Computed values

- Sr4As3PF4 [Cm, #8]: DFT-r2SCAN mean As–neighbor distance (2 nearest neighbors) 2.438 Å, mean P–neighbor distance (2 nearest neighbors) 2.341 Å
- Ti4NiC2 [Cmcm], Al substituting for Ni, 1 in 6: DFT-r2SCAN cell length a 3.093 Å, b 10.31 Å, c lattice constant 10.98 Å, average nearest-neighbor distance at the 6-coordinate dopant site 2.593 Å, per-atom volume change ΔV/V0 1.167 %
- Zr3TaSe8 [C2/m, #12], 2D form, layer number N = 1: optB88-vdW average DOS within approximately ±0.2 eV of the Fermi level 0.323 states/eV per atom
- TiMn2Ga5 (1 0 0) surface [I4/mmm, #139], 5.7 Å thick layer: MACE-MPA-0 (machine-learned potential) surface energy per unit area 1.3 J/m^2
- SrSn2Te3 (1 1 0) surface [Pmc2_1, #26], 12.1 Å thick layer: DFT-r2SCAN E_vac − E_CBM 3.3 eV
- Cu2HgIn2S5 (0 1 0) surface [Cm, #8], 7.9 Å thick layer: DFT-PBEsol calculated min. direct gap 0.613 eV
- Zr2Ir3Ni3 [Pmmm, #47]: DFT-HSE06 formation enthalpy -0.6 eV atom⁻¹
- PtSe2 [R-3m, #166], 2D form, layer number N = 1: r2SCAN+rVV10 average distance from each atom to its closest neighbor 2.506 Å, separation of the outermost nuclei along the surface normal 2.650 Å, cell length a 3.684 Å
- Ir3Zn2Ga [Cmmm]: DFT (LDA) average DOS within approximately ±0.4 eV of the Fermi level 0.494 states/eV per atom
- NaPdTl2F6 [I4/mmm, #139]: optPBE-vdW average DOS within approximately ±0.4 eV of the Fermi level 0.314 states/eV per atom
- B4P2AsSb (11-20) surface [R3m, #160], 6.7 Å thick layer: DFT-HSE06 E_vac − E_VBM 5.6 eV
- TaWMo2N4 [C2, #5], neutral vacant N site (next to 3 Mo, 2 Ta and 1 W), periodic cell with 24 atoms: rev-vdW-DF2 average DOS within approximately ±0.4 eV of the Fermi level 0.424 states/eV per atom
- CoPt2Ni (1 0 0) surface [I4/mmm, #139], 3.8 Å thick layer: EAM (force field) surface energy per unit area 2.6 J/m^2
- ordered Cd0.8Zn0.2S0.2Te0.5Se0.3 [C2, #5]: DFT-HSE06 (remark: doubtful: it includes the strain energy of another functional's geometry) enthalpy of mixing ΔH_mix from the Imm2 end members Cd4ZnSTe4 and Cd4ZnSSe4 5.562 meV atom⁻¹
- WRu3Si2 [P4/mmm]: DFT-r2SCAN cell length a 2.864 Å, c lattice constant 9.571 Å, density ρ 11.49 g/cm3, average distance from each atom to its closest neighbor 2.519 Å, separation of the closest pair of atoms 2.455 Å
- Ti4N [Cmmm, #65], neutral vacant Ti site (15-fold site), periodic cell with 30 atoms: AM05 average DOS within approximately ±0.4 eV of the Fermi level 1.084 states/eV per atom
- ordered Mg0.5Zn0.5Ga3 [P4/mmm, #123], neutral vacant Mg site, 32-atom supercell, referenced to the pure elements: LDA+SOC (remark: doubtful: it includes the strain energy of another functional's geometry) formation energy 0.7 eV
- Ni7Al3 [C2/m, #12]: DFT-PBEsol cell volume per atom 11 Å³/atom
- TiAuAl (1 1 0) surface [F-43m, #216], 12.8 Å thick layer: DFT-PBEsol surface energy per unit area 2.0 J/m^2
- Ba2BiTaO6 [R-3], Co substituting for Bi, 1 in 4: DFT-PBEsol (remark: doubtful: the moment doesn't fit the electron count, so bands are partly filled on this k-mesh) total spin magnetic moment of the cell 3.467 μ_B, maximum local spin moment 2.760 μ_B
- SrRhAuGa2 (1 1 0) surface [P4/nmm, #129], 4.4 Å thick layer: r2SCAN+D3(BJ)-ATM average DOS within approximately ±0.2 eV of the Fermi level 0.529 states/eV per atom
- HfS2 [Fd-3m, #227]: DFT-PBEsol formation enthalpy -1.6 eV atom⁻¹
- YAu4 [C2/m, #12], Ag substituting for Au, substituted fraction x = 1/24: DFT-r2SCAN cell length a 9.536 Å, b 4.214 Å, c lattice constant 6.710 Å, average nearest-neighbor distance at the 12-coordinate dopant site 2.994 Å, per-atom volume change ΔV/V0 0.072 %
- TiCu8 (1 0 0) surface [I4/mmm, #139], 7.7 Å thick layer: PBEsol+DMFT largest lasting magnetic moment of any d shell in the paramagnetic regime 0.369 μ_B, largest instantaneous d-shell magnetic moment 1.698 μ_B, QP mass enhancement 1.128
- Pd2In3 [P-3m1, #164], Hf substituting for Pd, substituted fraction x = 1/12: DFT-PBEsol (remark: doubtful) substitution energy E_sub 2.0 eV
- ordered Cd0.5Hg0.25Zn0.25S [P1, #1], neutral vacant S site (next to 1 Cd, 2 Hg and 1 Zn), periodic cell with 32 atoms: r2SCAN+SOC calculated maximum bandgap in the neighbourhood of the Fermi energy 1.750 eV, calculated HOMO-LUMO energy gap ΔEHL 1.750 eV
- Pd5AgAu2 [Cmmm, #65]: EAM (force field) transverse sound velocity vt of the polycrystalline aggregate 1.697 km/s, Debye temperature from elastic wave velocities 229.2 K
- ordered Sn0.0625Si0.4375Ge0.5 [Amm2, #38], neutral vacant Ge site (site 3 of 4), 32-atom supercell, referenced to the pure elements: LAK (remark: doubtful: it includes the strain energy of another functional's geometry) formation energy 2.7 eV
- MgYPt2 (1 1 0) surface [Fm-3m, #225], 4.7 Å thick layer: DFT-PBEsol calculated VBM–CBM gap 0.0 eV
- Ba3Sr2In4 [P-3m1, #164], Na substituting for Sr, substituted fraction x = 1/8: DFT-PBEsol substitution energy E_sub 0.8 eV
- Rb2CdF2Cl2, film, in (100) orientation,, roughly 9 angstroms thick, using the ordered phase's crystallographic axes, outermost cadmium atoms replaced by mercury: DFT-HSE06 calculated min. direct gap 5.109 eV
- AgAsS (0 0 1) surface [Pnma, #62], 5.9 Å thick layer: DFT-HSE06 (remark: doubtful: the k-mesh, or the interpolation on it, may be too coarse) WF 4.5 eV